Simulation summary

4H-SiC, Mo at an interstitial site (Mo_i), 4H polytype, charge +2, spin 1, about Cs symmetry, nucleus: Si with 4 C at 1.77 to 2.07 Å and 1 Mo at 2.20 Å, 2.2 Å from the atom with the most spin | r²SCAN on HSE06 geometries (remark: the ground state is unsure) | local spin population from Voronoi analysis: 0.020 electrons